the gas-phase dissociation [MgF2]2 → MgF2 + MgF2 by B2GP-PLYP-D3(BJ)//ωB97X-D3(BJ) (remark: not checked against measurements) → BDE(0 K) 2.61 eV